FrRbAg2TeSe (C2/m, monoclinic) by vdW-DF-cx (remark: doubtful: it includes the strain energy of another functional's geometry) → energy of mixing ΔE_mix (reference states: FrRbAg2Te2 and FrRbAg2Se2, both in space group P-3m1) 5.441 meV/atom